Simulation summary

[GGA-PBEsol] NbVC in C2/m, (010) surface, 9.0 Å film: surface energy = 3.21 J/m2
[r²SCAN] Pu2Zn3Pd in R-3m (remark: not the ground state): density of states within about 0.4 eV of the Fermi level = 1.226 states/eV per atom, spin polarisation near the Fermi level = 53.18 %, largest spin moment on one atom = 5.361 μB